SnMn2YSi [Cmcm, No. 63] / AM05 (remark: doubtful: it includes the strain energy of another functional's geometry) / ΔE_mix vs. I4/mmm YMn2Si2 and I4/mmm YMn2Sn2: 106.9 meV atom⁻¹